Calculated properties

formula  space group  system  method  remark  result
monoclinic hafnia  P2_1/c, No. 14  C_O-La_Hf associate, O sublattice position coordinated by 3 Hf atoms, mean separation 2.08 Å, total spin magnetization 1 μB (charge state +2), 2 μB (charge state +1), metastable state of the +2 defect  DD-r2SCAN  it has rearranged away from the named sites; one charge is never the lowest (negative U); the host also self-traps holes; such barriers missed their lab check, and real ones can be far lower  Marcus barrier for valence-band hole capture by the +1 charge state 0.25 eV
beta-gallium(III) oxide  C2/m, No. 12  Ca_Ga-v_Ga associate, Ga sites: CN = 4 to O, d_avg = 1.84 Å, and CN = 4 to O, d_avg = 1.84 Å, M = 4 μB (q = +2), 3 μB (q = +1), metastable at q = +1  HISS  it has rearranged away from the named sites; one charge is never the lowest (negative U); the same atoms are lower as another defect; the spin is unsure; such barriers missed their lab check, and real ones can be far lower  electron capture barrier from Marcus theory (initial charge state +2) 1.06 eV
beta-silicon nitride  -  B_Si-C_N associate, N site type: 3 × Si at mean 1.73 Å, spin polarization 1 μB at q = +1 and 0 μB at q = 0  r2SCAN  other motions may carry the capture; from an extrapolated curve; such barriers missed their lab check, and real ones can be far lower  electron capture barrier from Marcus theory (initial charge state +1) 1.12 eV
anatase (titania)  -  Cr_Ti center, total magnetic moment 1 μB for q = +3 and 2 μB for q = +2  DD-r2SCAN  the same atoms are lower as another defect; the spin is unsure; the carrier changes its orbital on the way; such barriers missed their lab check, and real ones can be far lower  electron capture barrier from Marcus theory (initial charge state +3) 1.12 eV
monoclinic zirconium dioxide  P2_1/c, No. 14  Zn_Zr center, total magnetic moment 2 μB for q = +2 and 1 μB for q = +1  DD-r2SCAN  the same atoms are lower as another defect; one charge is never the lowest (negative U); from an extrapolated curve; such barriers missed their lab check, and real ones can be far lower  electron capture barrier from Marcus theory (initial charge state +2) 2.24 eV
silicon  -  Zn_Si-Na_i associate, total magnetic moment 1 μB for q = 0 and 0 μB for q = -1  r2SCAN  less sure for a partly filled level; depends on the cell's size; such barriers missed their lab check, and real ones can be far lower  Marcus barrier for valence-band hole capture by the -1 charge state 0.11 eV
carbon  Fd-3m, No. 227  N_C center, total magnetic moment 1 μB for q = 0 and 0 μB for q = -1  HISS  such barriers missed their lab check, and real ones can be far lower  electron capture barrier from Marcus theory (initial charge state 0) 0.21 eV
HfZrO4  Pc  N on O's site, on the O site with 2 Hf + 2 Zr neighbours at a mean 2.19 Å, and after taking an electron on the O site with 2 Hf + 2 Zr neighbours at a mean 2.19 Å, net spin 0 μB at charge +5 and 1 μB at charge +4, in a metastable form at charge +4  HISS  it has rearranged away from the named sites; one charge is never the lowest (negative U); an unsure charge correction; the carrier changes its orbital on the way; a lower structure may be missing; such barriers missed their lab check, and real ones can be far lower  electron capture barrier from Marcus theory (initial charge state +5) 0.05 eV
4H-silicon carbide  -  B_C-v_Si associate, Si at the h site, C at the k site, total moment 1 μB for q = +2 and 0 μB for q = +1, metastable geometry for q = +1  DD-r2SCAN  it has rearranged away from the named sites; a lower state was found; one charge is never the lowest (negative U); the same atoms are lower as another defect; such barriers missed their lab check, and real ones can be far lower  electron capture barrier from Marcus theory (initial charge state +2) 1.85 eV
alpha-quartz silicon dioxide  -  F_O-Mg_Si associate, total magnetic moment 1 μB for q = 0 and 0 μB for q = -1  r2SCAN  the carrier changes its orbital on the way; such barriers missed their lab check, and real ones can be far lower  Marcus barrier for valence-band hole capture by the -1 charge state 0.06 eV
bixbyite In2O3  Ia-3  As on O's site, net spin 0 μB at charge +5 and 1 μB at charge +4, in a metastable form at charge +5  HSE06  it has rearranged away from the named sites; one charge is never the lowest (negative U); an unsure charge correction; one vibration describes it poorly; the host also self-traps holes; from an extrapolated curve; such barriers missed their lab check, and real ones can be far lower  Marcus barrier for valence-band hole capture by the +4 charge state 0.00 eV
zinc-blende SiGe  F-43m  vacancy of Ge next to interstitial O, an ordered alloy, net spin 0 μB at charge 0 and 1 μB at charge -1, in a metastable form at charge -1  HISS  such barriers missed their lab check, and real ones can be far lower  electron capture barrier from Marcus theory (initial charge state 0) 0.23 eV; ΔEb for hole capture, q = -1 (classical, from potential energy curves along the configuration coordinate) 1.64 eV; Marcus barrier for valence-band hole capture by the -1 charge state 0.47 eV
gallium(III) phosphide  -  H_i center, net magnetization 1 μB (q = 0), 0 μB (q = -1), metastable geometry for q = 0  HISS  one charge is never the lowest (negative U); other motions may carry the capture; such barriers missed their lab check, and real ones can be far lower  electron capture barrier from Marcus theory (initial charge state 0) 0.44 eV
aluminum nitride  -  Ca_Al-v_N associate, total magnetic moment 1 μB for q = +1 and 0 μB for q = 0  HSE06  such barriers missed their lab check, and real ones can be far lower  electron capture barrier from Marcus theory (initial charge state +1) 1.38 eV; ΔEb for hole capture, q = 0 (classical, from potential energy curves along the configuration coordinate) 0.10 eV; Marcus barrier for valence-band hole capture by the 0 charge state 0.05 eV
magnesia  -  Co_Mg center, net magnetization 0 μB (q = +1), 1 μB (q = 0), metastable geometry for q = 0  r2SCAN  the spin is unsure; a lower electronic state was found; a real capture probably passes through an excited state; such barriers missed their lab check, and real ones can be far lower  electron capture barrier from Marcus theory (initial charge state +1) 0.75 eV; ΔEb for hole capture, q = 0 (classical, from potential energy curves along the configuration coordinate) 0.12 eV; Marcus barrier for valence-band hole capture by the 0 charge state 0.08 eV
zinc-blende GaAs  F-43m  O on As's site next to interstitial H, net spin 1 μB at charge +1 and 0 μB at charge 0, in a metastable form at charge 0  r2SCAN  one charge is never the lowest (negative U); it has rearranged away from the named sites; one vibration describes it poorly; from an extrapolated curve; such barriers missed their lab check, and real ones can be far lower  electron capture barrier from Marcus theory (initial charge state +1) 0.00 eV; ΔEb for hole capture, q = 0 (classical, from potential energy curves along the configuration coordinate) 0.14 eV; Marcus barrier for valence-band hole capture by the 0 charge state 0.05 eV